Simulation summary

| formula | symmetry | case | theory | remark | result |
|---|---|---|---|---|---|
| the aqueous cleavage of the Ge-Ge bond of GeH3-GeH3 (a cluster model of germanium) by acid hydrolysis with H3O⁺ | - | 3 further explicit waters, etchant at 1 mol/L, direct path with no adduct | r2SCAN-D4/SMD//B3LYP-D4 | this method missed its lab check; the change with temperature is unreliable; ωB97M-V's barriers for Ge and SiGe are far above those from measured etch rates | common logarithm of the transition-state theory (TST) rate per bond per second in 1 molar etchant at 80 °C -15.0; common logarithm of the transition-state theory (TST) rate per bond per second in 1 molar etchant at 160 °C -11.3 |
| W(NtBu)2(NMe2)2 adsorbed on bare β-Ga2O3(010) | - | adsorbed without dissociation, 0.49/nm² | rev-vdW-DF2//r2SCAN+rVV10 | not checked against measurements; the surface is metastable, as it has a lower form | ΔE_ads (negative means binding) -3.73 eV |
| ceria (CeO2) | Fm-3m | V_O–Sc_Ce, charge +1, atom: Sc with 7 O at 2.12 to 2.27 Å, part of the defect | r2SCAN ΔSCF | such values missed their lab check, which had only other elements | ΔE_B(Sc 2p) relative to Sc_Ce (q = -1) -0.25 eV; initial-state contribution to the Sc 2p core-level shift relative to substitutional Sc on the Ce site in charge state -1 -0.39 eV; final-state contribution to the Sc 2p core-level shift relative to Sc on the Ce site in charge state -1 0.14 eV |
| clean (110) surface of molybdenum | - | Si atom (bonded to 2 H and 2 N, and to 2 Mo of the surface) of intact adsorbed SiH2(NMe2)2, at a coverage of 0.89/nm² | PBEsol ΔSCF on r2SCAN+rVV10 geometries | not checked against measurements | core-level Si 2p3/2 binding-energy shift (relative to Si bonded to 2 H and 2 N in gaseous SiH2(NMe2)2, after adding the adsorbate-free surface's work function) -1.00 eV |
| Rh(EtCp)(chd)/purge/NH3/purge sequence for thermal Rh ALD on Rh(211) | - | doses: 10 Pa for 2 s then 100 Pa for 10 s, with 5 s purges, chd: 1,3-cyclohexadiene | a mean-field microkinetic model on r2SCAN+rVV10//rev-vdW-DF2 (worse than guessing on published processes) | this model missed its lab check; every site acts as a step edge in the model; the precursor already loosens a ligand as it lands; the model has no sink for the precursor's carbon, so any that stays limits growth; no sign that the precursor is stable; the slab's lower magnetic state isn't used | high-temperature end of the ALD window for a scan from 50 to 400 °C 400 °C |
| clean InAs(110) | - | reaction Sb (adatom) + As (top layer) → Sb (top layer) + As (adatom) (incorporation of an adatom), 1.57 nm² cell | r2SCAN+rVV10 | - | Bader charge of Sb as an adatom -0.04 e; net Bader charge of the top-layer Sb atom -0.37 e |
| amorphous InGaZnO4 (cooled at 3 K/ps) | - | nearest metal to an H on metal at an O vacancy holding one H (charge -1; with two electrons trapped on metals) | HSE06 on r2SCAN geometries | such values missed their lab check, which had only other elements; a learned potential made the glass; some sites may ionize in a larger cell; most sites are probably less stable than at charge +1 | average magnitude of C_Q = e²qQ/h for ¹¹⁵In over 6 sites where the species is In 293 MHz; minimum magnitude of the ¹¹⁵In quadrupolar coupling constant C_Q over 6 In sites 174 MHz; largest ¹¹⁵In NMR quadrupolar coupling magnitude C_Q among 6 sites where the atom in question is indium 371 MHz; variability (1 SD) in the magnitude of the ¹¹⁵In QCC (C_Q) across 6 In-occupied sites 71 MHz |
| gas-phase dissociative electron attachment e⁻ + GeH3(OSiMe3) → GeH2(OSiMe3) + H⁻ | - | - | CCSD(T)//ωB97X-D3(BJ) | not checked against measurements | reaction threshold energy from thermochemistry at 0 K 2.85 eV |
| amorphous In-Ga-Zn-O (In:Ga:Zn = 5:1:6) | - | Zn atom (bonded to 5 O; 3.20 Å from the defect) at an O vacancy with one H 2.4 Å away (charge -1; as H on metal; the missing O was bonded to 1 In and 2 Zn; the metals nearest to the vacant site are Zn at 1.5 Å, Zn at 1.6 Å, In at 2.4 Å, Zn at 2.8 Å and Zn at 2.9 Å) | LAK on r2SCAN geometries | such values missed their lab check; a learned potential made the glass; it may ionize in a larger cell; metals trap two of the electrons, and in HSE06 such forms are almost never as stable as charge +1 | QCC C_Q for Zn-67 14.0 MHz |
| the reaction OH* → H* + O* on Al/Ru-terminated RuAl(110) | - | - | harmonic transition-state theory on optB88-vdW//rev-vdW-DF2 | the same calculation in rev-vdW-DF2 missed its lab check on barriers | log10 of the forward rate constant in s⁻¹ at 200 °C 5.5; log10 of the forward rate constant in s⁻¹ at 300 °C 6.8; log10 of the forward rate constant in s⁻¹ at 400 °C 7.6; base-10 logarithm of the per-site reverse rate constant in s⁻¹ at 300 °C and unit coverages 1.3 |
| amorphous In-Ga-Zn oxide (In:Ga:Zn = 1:1:2) | - | Ga atom (neighbours O at 1.91, 1.92, 1.95 and 1.96 Å; H at 1.66 Å; nearest metal Ga at 3.17 Å; 1.66 Å from the defect) at interstitial H (charge -1; as H on metal; nearest metals Ga at 1.7 Å, In at 1.9 Å, Zn at 2.8 Å, Zn at 2.9 Å and Zn at 3.2 Å) | HSE06 on r2SCAN geometries | such values missed their lab check; a learned potential made the glass; usually not the lowest form at this charge | ⁷¹Ga quadrupolar coupling constant C_Q -15.7 MHz; asymmetry η_Q of the quadrupole coupling tensor 0.59 |
| CH3CH2O adsorbed on Ru(0001) precovered with 1.3 dmbd per nm² | - | 1.59 nm² cell, dmbd: 2,3-dimethylbutadiene | r2SCAN+rVV10//rev-vdW-DF2 | the same calculation in rev-vdW-DF2 missed its lab check on clean surfaces; the clean surface's cell may differ in width | shift in adsorption energy vs. the clean surface (positive if weaker) 0.15 eV |
| BAs (boron arsenide) | F-43m | tensile axis [111], superimposed isotropic tension held at 2 GPa, remaining stresses relaxed, with the hydrostatically expanded crystal as the stress and strain reference | r2SCAN | - | volumetric strain at a tensile strain of 14.1% 12.8 %; volumetric strain at a tensile strain of 15% 13.8 %; volumetric strain at a tensile strain of 16.2% 14.9 %; volumetric strain at a tensile strain of 17.5% 16.1 % |
| [Ta(C6H5O)(OH)5]⁻(aq) | - | octahedral, singlet, ligand bound by 1 phenolic O; ligand, in any protonation state: phenolate | B3LYP-D4/C-PCM with no outer waters | - | computed Ta–O(phenol) bond length 2.000 Å; length of the shortest Ta–OH bond 1.975 Å; length of the longest tantalum–hydroxide bond 2.029 Å |
| amorphous gallium-zinc oxide (2:1 Ga:Zn) | - | O atom (bonded to 2 Ga and 1 Zn at 1.85 to 2.02 Å), pristine, quenched model 4 | LAK on r2SCAN geometries | such values missed their lab check; a learned potential made the glass | electric quadrupole coupling constant C_Q of the O-17 nucleus 4.50 MHz |
| diamond cubic silicon | - | K_i center, defect charge of +1 | HSE06 (partly with r2SCAN force constants) + T-matrix | not checked against measurements | lowest resonance frequency of phonon scattering from scattering phase shifts, sharp and broad resonances alike 7.0 THz |